Calculated properties

| formula | case | theory | remark | indium-115 quadrupolar coupling C_Q [MHz] |
|---|---|---|---|---|
| In-Zn-O in the amorphous phase (In:Zn at. ratio 1:2) | In atom (bonded to 6 O; 3.47 Å from the defect) at an O vacancy holding one H (charge +1; as H on metal; the missing O was bonded to 4 Zn; nearest metals Zn at 1.9 Å, Zn at 1.9 Å, Zn at 2.0 Å, Zn at 2.5 Å and Zn at 3.5 Å) | HSE06 on r2SCAN geometries | such values missed their lab check, which had only other elements; a learned potential made the glass; the sign means little, as η is near 1 | -234 |
| amorphous multicomponent oxide with In, Ga and Zn cations in a mole ratio of 2:1:3 | In atom (bonded to 4 O; 2.76 Å from the defect) at interstitial H (charge -1; as H on metal; nearest metals In at 1.8 Å, Zn at 2.4 Å, Zn at 2.5 Å, In at 2.8 Å and Zn at 3.0 Å) | HSE06 on r2SCAN geometries | such values missed their lab check, which had only other elements; a learned potential made the glass; usually not the lowest form at this charge | 296 |